Computed values

Formula, Space group, Case, Theory, Remark, Result
low quartz (SiO₂), -, "Li interstitial defect neighboring a N-on-O substitution, lowest-energy configuration for each charge state", HSE06 hybrid DFT, the supercell may bias an open shell's anisotropy; not checked against measurements, "ΔE_f (q = +1, E_F = E_VBM) at a hydrostatic volume change ΔV/V_0 = -1.5% 24 meV; ΔE_f (q = +1, E_F = E_VBM) at a hydrostatic volume change ΔV/V_0 = +1.5% -18 meV; formation energy at -2% (001) biaxial strain relative to the unstrained crystal, charge state +1, Fermi level at the valence band maximum 68 meV; formation energy at +2% (001) biaxial strain relative to the unstrained crystal, charge state +1, Fermi level at the valence band maximum -35 meV; change in defect formation energy at -1% strain under uniaxial stress along [100] for charge state +1, most favorable orientation, Fermi level at the VBM 8 meV; change in defect formation energy at +1% strain under uniaxial stress along [100] for charge state +1, most favorable orientation, Fermi level at the VBM -12 meV"
NiCl₂* dissociation to NiCl* and Cl* on the Al/Ni-terminated NiAl(110) surface at a preadsorbed CH₃CH(CH₂)CH₃ coverage of 3.2 nm⁻², -, A = 0.94 nm², optB88-vdW//rev-vdW-DF2, this method puts whole depositions too far uphill; it may split as it lands, reaction energy with each species adsorbed separately -0.24 eV
TaTiN₂, I4₁/amd, "Zn-on-Ti substitution, atomically ordered alloy", RPBE on r2SCAN geometries, not checked against measurements, solution energy of Zn relative to bulk Zn and bulk Ti 3.38 eV
RhSi, Pnma, "interstitial I, I takes a site of Si and pushes that atom out, under 1 bar of I2, if no compound forms", r2SCAN meta-GGA, "not checked against measurements; the lowest interstitial has a host atom off its site, which may take a high barrier to reach; the small cell strains the interstitial, raising its energy", log10 of the iodine solubility (atoms per host atom) at 100 °C -86.0; log10 of the iodine solubility (atoms per host atom) at 400 °C -49.8; log10 of the iodine solubility (atoms per host atom) at 800 °C -33.0
amorphous In-Ga-Zn oxide (In:Ga:Zn = 2:3:1), -, "O atom (neighbours Ga at 1.88 Å (which has 4 O), In at 2.05 Å (5 O), In at 2.36 Å (7 O), In at 2.44 Å (6 O); 2.31 Å from the defect) at an O vacancy (charge +2; the missing O was bonded to 3 In and 1 Ga; nearest metals In at 2.4 Å, In at 2.4 Å, In at 2.5 Å, Ga at 2.6 Å and Ga at 2.6 Å), 1 eV broadening, energy scale calibrated to ZnO's measured peak", r2SCAN with half a core hole, such values missed their lab check; a learned potential made the glass; includes a lasting rearrangement of the glass, O K-edge absorption threshold (taken at a cross-section of 0.25 Mb) 531.76 eV; normalized first moment of the O K-edge XAS spectrum over 528–548 eV 538.58 eV; energy of the 1st of 4 peaks in the oxygen K-edge X-ray absorption spectrum 533.6 eV; O K-edge XAS peak position (peak 2 of 4) 536.4 eV; oxygen K-edge NEXAFS peak position (3rd peak out of 4) 539.1 eV; photon energy of the 4th of 4 absorption maxima at the oxygen K edge 543.3 eV
the gas-phase ligand exchange SiH2ClCH3 + Al(CH3)3 → SiH2(CH3)2 + Al(CH3)2Cl, -, -, ωB97M-V//ωB97X-D3(BJ), not checked against measurements, singlet TS enthalpy relative to isolated reactants (T = 298 K) 71.6 kJ mol⁻¹
W, Im-3m, "ordered alloy with Pb on 1 of 16 W sites, neutral W15Pb cell of symmetry Pm-3m, in tension along [100], other stresses relaxed", DFT (PBEsol), not checked against measurements; earlier instabilities weren't tested, tensile σ_ideal (first true-stress peak) 20.7 GPa; critical engineering strain ε_c at peak tensile stress 15 %; Δσ_ideal/σ_ideal(pure host) -30.5 %
germanium (100) surface in the 2×1 reconstruction with one bromine atom at each end of every dimer, -, "etch step (*Ge)GeBr3 + HBr(g) → *GeH + GeBr4(g) (HBr breaking the last Ge-Ge back bond; once the site has reacted with 2 Br2), in-plane cell area of 1.28 nm²", HSE06-D3(BJ)//r2SCAN+rVV10, not checked against measurements; includes the strain of a crowded layer; may include the relief of strain in an etched pit; other bonds change too, ΔE (separated reactants → separated products) -1.93 eV; energy of the adsorbed products relative to the separated reactants -2.37 eV; desorption energy of the gas-phase product 0.44 eV